At the hybrid DFT (HSE06) level, Ag4TeSeS6 in No. 1 shows an energy at which optical absorption first reaches 10 per micrometre of 2.663 eV, a spectral reflectance at 589 nm of 25.50 %, an index of refraction at 589 nm of 3.040, a 589 nm extinction coefficient of 0.001, an index of refraction at 193 nm of 2.211 and a 193 nm extinction coefficient of 1.444. At the DFT (PBEsol) level, NiTi6S2 in No. 189 shows a density of states within about 0.2 eV of the Fermi energy of 0.542 states/eV per atom. At the mBEEF level, NbTiN2 in No. 123 shows a volume of 10 A^3/atom. At the r²SCAN+rVV10 level, Al4NiTi in No. 13 shows a density of states within about 0.4 eV of the Fermi energy of 0.571 states/eV per atom. According to PBEsol+DMFT, NbS (niobium monosulfide) in No. 187 has a calculated band gap of 0.0 eV. At the PET-OMAD-S (machine-learned potential) level, ZrSi3CGe3 in No. 156 shows a G_VRH of 39.48 GPa, a Young's modulus E in the Hill approximation of 103.8 GPa, a single-crystal elastic constant C11 of 154.3 GPa, a single-crystal elastic constant C12 of 65.71 GPa, a single-crystal elastic constant C13 of 59.28 GPa and a single-crystal elastic constant C33 of 159.0 GPa. At the TASK level, cinnabar-type mercuric selenide (in the HgS lattice) shows a hole effective mass (harmonic mean over directions) of 0.803 mₑ. Experiment gives unstrained HgSe (zinc blende, F-43m) a hole mass of 0.78 m_e. At the PBEsol+DMFT level, TaNi2LaO6 in No. 146 shows a maximum long-time d-shell magnetic moment in the paramagnetic phase of 1.873 μ_B and a largest instantaneous d-electron local moment of 1.914 μ_B. At the hybrid DFT (HSE06) level, Rb2SiH6 in No. 225 (in the Cs2SiH6 lattice) shows an average nearest-neighbor distance ⟨dNN⟩ of 1.936 angstrom and a mean Rb-site bond distance (CN = 12) of 3.063 angstrom. At the DFT (r2SCAN) level, Ni3Sn in No. 139 shows a formation energy per atom of -0.1 eV per atom. In experiments on Ni3Sn (MgCd3 type, P63/mmc), the formation enthalpy is -24.6 kcal/mol, or -0.267 eV/atom (298 K). At the DFT (PBEsol) level, Al6Ga2Mn in No. 189 (under uniaxial strain of -2% in the [0001] direction) shows a calculated band gap of 0.0 eV. According to MACE-MPA-0 (machine-learned potential), Co5Rh3 in No. 25 (remark: without LO-TO splitting) has a maximum zone-center phonon frequency (no LO-TO splitting) of 264 1/cm.